{"compound": "HfZrTiN3", "space_group": "Imm2", "system": "(010) surface, 4.4 Å film", "method": "PBEsol", "D(E) averaged from about 0.2 eV below to about 0.2 eV above EF [states/eV per atom]": 0.533}